CuMn3O4 [No. 166] by MACE-MPA-0 (machine-learned potential) (remark: without LO-TO splitting) -> highest Γ-point phonon frequency 434 cm-1
AlGa2InO6 [No. 146], -0.5% (0001) biaxial strain by PBE0@PBE -> calculated bandgap 4.74 eV
Bi2RbCsF8 [No. 10], +0.5% (010) biaxial strain by CHGNet 0.3.0 (machine-learned potential) -> volume per atom 19.7 Å³ per atom
GaSc2Y3N6 [No. 156], +0.8% (11-20) biaxial strain by DFT-PBEsol (remark: doubtful: the gap is so narrow that the bands may be inverted) -> mh* (harmonic average over directions) 0.565 mₑ